{"compound": "CHCHCCH* on Ir(211)", "method": "r2SCAN+rVV10//rev-vdW-DF2", "remark": "the same calculation in rev-vdW-DF2 missed its lab check", "formation energy w.r.t. CH4(g) + H2(g) [eV]": 3.42}
{"compound": "Ru", "space_group": "P63/mmc, No. 194", "system": "monovacancy", "method": "DFT (PBEsol)", "remark": "the same calculation in r2SCAN missed its lab check on diffusion in compounds, but not in pure metals", "energy of formation [eV]": 3.11}
{"compound": "chlorine-on-oxygen substitutional defect in amorphous indium-gallium-zinc oxide (In:Ga:Zn molar ratio of 5:1:6)", "system": "Fermi level at the conduction band edge, reference states ½Cl2 and ½O2, oxygen site with original nearest neighbors Ga (1.84 Å) and In (2.06, 2.16 Å)", "method": "HISS", "remark": "a learned potential made the glass; not checked against measurements; one site in one model; the ion has left its site, so it's more like an interstitial near a neutral vacancy", "charged-state formation energy (q = -1) [eV]": 2.97}
{"compound": "oxygen interstitial (O_i) in a-In-Ga-Zn-O with In:Ga:Zn = 10:1:1", "system": "at a site where it rests at charge 0 as a peroxide ion, with O bonded to In at 2.28 Å, In at 2.28 Å, and O bonded to Ga at 1.92 Å, In at 2.23 Å, In at 2.60 Å, Fermi level at the conduction band minimum, against ½O2", "method": "HSE06 (relaxed in HSE06)", "remark": "a learned potential made the glass; not checked against measurements, and a related check on crystals missed; one site in one model", "charged-state formation energy (q = 0) [eV]": 0.99}
{"compound": "one added water molecule (whole or as two hydroxyls) in amorphous In-Zn oxide (In:Zn = 2:1)", "system": "at a site beside a void where it rests at charge 0 as two hydroxyls, with O bonded to Zn at 1.94 Å, In at 2.18 Å, Zn at 2.23 Å, and O bonded to Zn at 2.20 Å, In at 2.20 Å, In at 2.21 Å, Fermi level at the conduction band minimum, against water vapour", "method": "DD-PBE0", "remark": "a learned potential made the glass; not checked against measurements, and a related check on crystals missed; without dispersion; one site in one model", "charged-state formation energy (q = 0) [eV]": -0.50}
{"compound": "Ir(CH3C(O)CHC(CH2)O) adsorbed on Si-terminated IrSi(011) (axes b < a < c)", "method": "RPBE//rev-vdW-DF2", "remark": "the same calculation in rev-vdW-DF2 missed its lab check", "energy of formation from Ir(s), CH4(g), H2O(g) and H2(g) [eV]": 6.84}
{"compound": "CHC adsorbate on the Ni/Si-terminated NiSi(111) slab with a pre-existing Si adlayer of 10.4 atoms nm⁻²", "system": "surface cell area 1.16 nm²", "method": "r2SCAN+rVV10//rev-vdW-DF2", "remark": "the same calculation in rev-vdW-DF2 missed its lab check on clean surfaces", "formation energy w.r.t. CH4(g) + H2(g) [eV]": 2.95, "change in adsorbate binding energy from the clean surface (positive = weakened, negative = strengthened) [eV]": -0.27}
{"compound": "CH3C(C)CH2 adsorbed on Al-terminated Al3Ta(110)", "method": "r2SCAN+rVV10//rev-vdW-DF2", "remark": "the same calculation in rev-vdW-DF2 missed its lab check", "formation energy w.r.t. CH4(g) + H2(g) [eV]": 4.63}
{"compound": "CH3CH(CH2)NC(CH3)NC(CH2)CH3* on Cu(111)", "method": "rev-vdW-DF2", "remark": "this method missed its lab check", "reaction energy to form it from the gases CH4, NH3 and H2 [eV]": 7.82}
{"compound": "SiHI2 adsorbed on Mo(111)", "method": "r2SCAN+rVV10//rev-vdW-DF2", "remark": "the same calculation in rev-vdW-DF2 missed its lab check; some starts fell apart, so it may be short-lived", "reaction energy to form it from the gases HI, SiH4 and H2 [eV]": -4.65}
{"compound": "one added water molecule (whole or as two hydroxyls) in amorphous In-Zn oxide (In:Zn = 1:3)", "system": "at a site beside a void where it rests at charge 0 as two hydroxyls, with O bonded to Zn at 1.95 Å, Zn at 2.09 Å, Zn at 2.13 Å, and O bonded to Zn at 2.01 Å, In at 2.19 Å, Zn at 2.46 Å, Fermi level at the conduction band minimum, against water vapour", "method": "HSE06 (relaxed in HSE06)", "remark": "a learned potential made the glass; not checked against measurements, and a related check on crystals missed; without dispersion; one site in one model; includes a lasting rearrangement of the glass", "charged-state formation energy (q = 0) [eV]": -0.54}
{"compound": "CH2N adsorbed on the N-precovered Al-terminated θ-CuAl2(001) surface (8.2 N atoms/nm²)", "system": "surface cell area 1.46 nm²", "method": "rev-vdW-DF2", "remark": "this method missed its lab check on clean surfaces; the surface itself rearranges; the layer rearranges into a higher form than its reference, and a lower one may exist; the search may have missed a lower arrangement of the layer; may include a further rebuilding of the surface", "reaction energy to form it from the gases CH4, NH3 and H2 [eV]": 0.11, "change in adsorbate binding energy from the clean surface (positive = weakened, negative = strengthened) [eV]": -0.40}
{"compound": "near-interface oxygen vacancy at SiO2/4H-SiC(11-20)", "system": "3.1 Å into the amorphous SiO2 from interface 1, at a site bonded to 2 Si, Fermi level at the VBM of 4H-SiC, against O2 molecules", "method": "HSE06 hybrid DFT", "remark": "one site in one model; not checked against measurements", "ΔHf (q = 0) [eV]": 5.05}
{"compound": "single N-for-O substitution in a low-density model of amorphous InGaZnO4 at 5.53 g/cm³", "system": "O site coordinated by one Zn (1.82 Å), one Ga (1.90 Å) and two In (2.21, 2.49 Å) in the pristine host, Fermi level at CBM, relative to ½N2 and ½O2", "method": "HISS", "remark": "a learned potential made the glass; not checked against measurements, and a related check on crystals missed; one site in one model", "charged-state formation energy (q = +1) [eV]": 7.46, "charged-state formation energy (q = -1) [eV]": 3.32}
{"compound": "CH3C(CH)NC adsorbed on Co/Si-terminated CoSi(100)", "method": "optB88-vdW//rev-vdW-DF2", "remark": "the same calculation in rev-vdW-DF2 missed its lab check", "reaction energy to form it from the gases CH4, NH3 and H2 [eV]": 4.62}
{"compound": "CHCHCHCH surface species on an MoSi2(112) slab (tetragonal, Si-terminated)", "method": "rev-vdW-DF2", "remark": "this method missed its lab check", "formation energy w.r.t. CH4(g) + H2(g) [eV]": 4.14}